{"formula": "ε-InSe", "case": "2D sheet, 2 layers", "xc": "GLLB-SC", "electron band mass [m0]": 0.18}
{"formula": "monoclinic Mg₂CdHgSe₄", "sg": "Cm", "xc": "r²SCAN", "electron band mass [m0]": 0.11}
{"formula": "orthorhombic Sn₄TeS₇", "sg": "Fmm2", "xc": "HSE06+D3(BJ)", "electron band mass [m0]": 0.21}
{"formula": "monoclinic CuAsO₂", "sg": "C2", "xc": "r²SCAN", "remark": "doubtful: two programs disagree under PBEsol", "electron band mass [m0]": 1.81}
{"formula": "AlGaTe5", "sg": "Cmc21", "xc": "r²SCAN+rVV10", "remark": "doubtful: two programs disagree under rev-vdW-DF2", "electron band mass [m0]": 0.28}
{"formula": "Ba2Ca2Sn2As3P", "sg": "Cm", "xc": "GGA-PBEsol", "remark": "doubtful", "electron band mass [m0]": 0.59}
{"formula": "monoclinic In₃Bi₂SbS₆", "sg": "Cm", "xc": "r²SCAN+rVV10+SOC", "electron band mass [m0]": 0.26}
{"formula": "Ta2WMoO11", "sg": "R3m", "case": "sheet, 2 layers", "xc": "HSE", "electron band mass [m0]": 0.59}
{"formula": "CsKSr2Bi2", "sg": "P4mm", "xc": "GGA-PBEsol", "electron band mass [m0]": 0.16}
{"formula": "rhombohedral InGeBr₃", "sg": "R3̄", "xc": "GGA-PBEsol", "remark": "doubtful", "electron band mass [m0]": 0.48}
{"formula": "TlInCl6", "sg": "C2", "xc": "rev-vdW-DF2", "electron band mass [m0]": 0.66}
{"formula": "rhombohedral KBiSTe", "sg": "R3m", "xc": "LDA", "electron band mass [m0]": 0.16}
{"formula": "Ti2Pd2GaSb", "sg": "I-42d", "xc": "N12", "remark": "doubtful", "electron band mass [m0]": 0.88}
{"formula": "trigonal NaLiTeF₆", "sg": "P312", "xc": "r²SCAN", "electron band mass [m0]": 1.69}
{"formula": "GaAl2BN4", "sg": "I-4", "xc": "GGA-PBEsol", "electron band mass [m0]": 0.47}
{"formula": "Fr5Br2I3", "sg": "C2/m", "xc": "r²SCAN+D3(BJ)-ATM", "electron band mass [m0]": 0.33}